First-principles data

Task: estimate the DFT-r2SCAN result for Ti2Cr2C3N(11-20) surface (R-3m) (d_slab = 4.4 Å).
Answer: density of electronic states g(E) within roughly 0.2 eV on either side of the Fermi level 0.637 states/eV per atom

Q: What does DFT-PBEsol give for the (0001) surface of Ta2Nb5 (R-3m) (19.9 Å film)?
A: The density of electronic states g(E) within roughly 0.2 eV on either side of the Fermi level is 1.284 states/eV per atom.

Task: estimate the DFT-HSE06 result for a (100) film of Ti6RuFe (approximately 11 Å in thickness, {110}-oriented with respect to the parent tetragonal axes).
Answer: density of electronic states g(E) within roughly 0.2 eV on either side of the Fermi level 0.756 states/eV per atom

Q: What does vdW-DF-cx give for K2IrCl2Br4(001) surface (C2/m) (d_slab = 11.7 Å)?
A: The density of electronic states g(E) within roughly 0.2 eV on either side of the Fermi level is 0.956 states/eV per atom and the maximum local spin moment is 0.001 μ_B.

Q: What does DFT-HSE06 give for MnPt7Si2 (I4/mmm) (remark: not the ground state)?
A: The density of electronic states g(E) within roughly 0.2 eV on either side of the Fermi level is 0.324 states/eV per atom, the spin polarisation of the electronic states near the Fermi level is -15.31 % and the maximum local spin moment is 4.439 μ_B.

Task: estimate the DFT-r2SCAN result for rhombohedral Ni3Se2(0001) surface (R32) (d_slab = 19.0 Å).
Answer: density of electronic states g(E) within roughly 0.2 eV on either side of the Fermi level 0.600 states/eV per atom

Q: What does DFT-r2SCAN give for the (010) surface of Pd3Au4 (Immm) (9.8 Å film)?
A: The density of electronic states g(E) within roughly 0.2 eV on either side of the Fermi level is 0.561 states/eV per atom.

Task: estimate the PBEsol+SOC result for U2Co2Al(100) surface (P4/mbm) (d_slab = 3.5 Å).
Answer: density of electronic states g(E) within roughly 0.2 eV on either side of the Fermi level 2.257 states/eV per atom, maximum local spin moment 0.571 μ_B and maximum on-site orbital magnetic moment (absolute value) 0.453 μ_B

Task: estimate the DFT-HSE06 result for the (11-20) surface of TaFeB4 (P6/mmm) (7.7 Å film) (remark: doubtful: the cells may be in different spin or electronic states, so their differences needn't come from the stated change).
Answer: density of electronic states g(E) within roughly 0.2 eV on either side of the Fermi level 0.155 states/eV per atom

Q: What does DFT-HSE06 give for the (100) surface of ZrIrSi (Pnma) (9.8 Å film)?
A: The density of electronic states g(E) within roughly 0.2 eV on either side of the Fermi level is 0.316 states/eV per atom.

Task: estimate the DFT-PBEsol result for Hf2InB2(110) surface (Cmmm) (d_slab = 9.1 Å).
Answer: density of electronic states g(E) within roughly 0.2 eV on either side of the Fermi level 0.349 states/eV per atom

Task: estimate the DFT-PBEsol result for ScMo5 (Cmmm).
Answer: density of electronic states g(E) within roughly 0.2 eV on either side of the Fermi level 0.592 states/eV per atom, GH 98.79 GPa, E_Hill 257.8 GPa, VRH Poisson's ratio 0.304, longitudinal wave velocity of the polycrystalline aggregate 6.186 km/s and isotropic aggregate VS 3.280 km/s

Q: What does DFT-r2SCAN give for the (110) surface of Nb5W3 (P4/mmm) (4.5 Å film)?
A: The density of electronic states g(E) within roughly 0.2 eV on either side of the Fermi level is 1.378 states/eV per atom.

Q: What does rVV10 give for a sheet of WReS4 (Pmmn) (2-layer slab)?
A: The density of electronic states g(E) within roughly 0.2 eV on either side of the Fermi level is 0.493 states/eV per atom.

Task: estimate the DFT-r2SCAN result for HfCu2 (I4/mmm).
Answer: density of electronic states g(E) within roughly 0.2 eV on either side of the Fermi level 0.469 states/eV per atom and mean Fermi velocity ⟨vF⟩ 2.873 10⁵ m/s

Q: What does BLYP give for MoPd2(0001) surface (R-3m) (d_slab = 13.5 Å)?
A: The density of electronic states g(E) within roughly 0.2 eV on either side of the Fermi level is 1.112 states/eV per atom.